Computed values

compound; space group; system; method; result
TiMoN2; P-6m2; (11-20) face, thickness t = 4.3 Å; DFT-LDA; "mean distance to the nearest neighbour 1.954 Å; distance between the film's outermost nuclei 2.743 Å; shortest distance between two atoms 1.916 Å"
RhNiAs; P4/nmm; (100) face, thickness t = 7.1 Å; DFT (PBEsol); "mean distance to the nearest neighbour 2.351 Å; distance between the film's outermost nuclei 5.399 Å; shortest distance between two atoms 2.324 Å"
2H-CuGaO2; P63/mmc; (11-20) face, thickness t = 4.5 Å; DFT (PBE); "mean distance to the nearest neighbour 1.853 Å; distance between the film's outermost nuclei 3.107 Å; shortest distance between two atoms 1.834 Å"
stishovite (SiO2); -; (100) face, thickness t = 12.7 Å; DFT (PBE); "mean distance to the nearest neighbour 1.753 Å; distance between the film's outermost nuclei 12.39 Å; shortest distance between two atoms 1.698 Å"
tetragonal ZrO2; -; (101) face, thickness t = 8.8 Å; DFT (PBEsol); "mean distance to the nearest neighbour 2.070 Å; distance between the film's outermost nuclei 7.509 Å; shortest distance between two atoms 2.037 Å"
PdSeS; Pca21; (010) face, thickness t = 11.4 Å; DFT (PBEsol); "mean distance to the nearest neighbour 2.277 Å; distance between the film's outermost nuclei 9.456 Å; shortest distance between two atoms 2.216 Å"
L12 Fe3Ga; Pm-3m; (111) surface, 6.2 Å film; DFT (PBEsol); "mean distance to the nearest neighbour 2.504 Å; distance between the film's outermost nuclei 4.607 Å; shortest distance between two atoms 2.486 Å"
SrAg2Si2; I4/mmm; (100) surface, 8.6 Å film; DFT-LDA; "mean distance to the nearest neighbour 2.580 Å; distance between the film's outermost nuclei 6.612 Å; shortest distance between two atoms 2.311 Å"
MgO; -; (001) film, about 8 Å thick, with S for the outermost O; DFT-LDA; "mean distance to the nearest neighbour 2.116 Å; height between the outermost atoms 7.791 Å; distance from a replaced site to the nearest atom of the rest of the film 2.224 Å"
orthorhombic SrSnO3; Pnma; (001) face, thickness t = 5.8 Å; DFT (PBE); "mean distance to the nearest neighbour 2.090 Å; distance between the film's outermost nuclei 4.911 Å; shortest distance between two atoms 1.957 Å"
SnCuO2; Cm; 2D form, 1 layer thick; rev-vdW-DF2; "mean distance to the nearest neighbour 1.962 Å; height between the outermost atoms 6.405 Å; lattice constant a 4.201 Å; lattice constant b 5.888 Å"
LaIrNiAs2; P4/nmm; (100) face, thickness t = 6.5 Å; DFT (PBE); "mean distance to the nearest neighbour 2.542 Å; distance between the film's outermost nuclei 4.847 Å; shortest distance between two atoms 2.306 Å"
ZrTi2N3; Immm; (001) face, thickness t = 18.6 Å; DFT (PBE); "mean distance to the nearest neighbour 2.121 Å; distance between the film's outermost nuclei 16.97 Å; shortest distance between two atoms 2.018 Å"
Al4As3Sb; Cm; (010) surface, 10.3 Å film; r2SCAN meta-GGA; "mean distance to the nearest neighbour 2.464 Å; distance between the film's outermost nuclei 9.106 Å; shortest distance between two atoms 2.406 Å"
Ba3ZnP2S; P4/mmm; (110) surface, 9.9 Å film; DFT (PBE); "mean distance to the nearest neighbour 2.724 Å; distance between the film's outermost nuclei 6.687 Å; shortest distance between two atoms 2.215 Å"
PtTe; R-3m; (10-11) face, thickness t = 6.8 Å; DFT (PBEsol); "mean distance to the nearest neighbour 2.585 Å; distance between the film's outermost nuclei 4.857 Å; shortest distance between two atoms 2.547 Å"
Ca2Au2Pb; P4/mbm; (100) face, thickness t = 4.0 Å; DFT (PBEsol); "mean distance to the nearest neighbour 2.938 Å; distance between the film's outermost nuclei 2.191 Å; shortest distance between two atoms 2.906 Å"
CdInAlS4; R3m; 2D form, N = 2 layers; PBE+D3(BJ); "mean distance to the nearest neighbour 2.376 Å; height between the outermost atoms 21.98 Å; mean spacing of the layers 12.47 Å"
ScAlN2; R-3m; (10-10) surface, 5.2 Å film; DFT-LDA; "mean distance to the nearest neighbour 1.917 Å; distance between the film's outermost nuclei 4.800 Å; shortest distance between two atoms 1.810 Å"
orthorhombic NiGe; Pnma; (100) face, thickness t = 8.0 Å; DFT (PBEsol); "mean distance to the nearest neighbour 2.346 Å; distance between the film's outermost nuclei 7.177 Å; shortest distance between two atoms 2.309 Å"
NiAs-type VP; P63/mmc; (10-10) surface, 8.0 Å film; DFT (PBEsol); "mean distance to the nearest neighbour 2.327 Å; distance between the film's outermost nuclei 7.179 Å; shortest distance between two atoms 2.285 Å"
In5P2AsSb2; R3m; (11-20) face, thickness t = 4.4 Å; r2SCAN meta-GGA; "mean distance to the nearest neighbour 2.587 Å; distance between the film's outermost nuclei 3.193 Å; shortest distance between two atoms 2.489 Å"
rutile WO2; P42/mnm; (001) face, thickness t = 5.4 Å; DFT (PBE); "mean distance to the nearest neighbour 1.917 Å; distance between the film's outermost nuclei 3.935 Å; shortest distance between two atoms 1.896 Å"
SnGe3Te4; Cm; (010) face, thickness t = 8.4 Å; DFT (PBEsol); "mean distance to the nearest neighbour 2.801 Å; distance between the film's outermost nuclei 6.634 Å; shortest distance between two atoms 2.767 Å"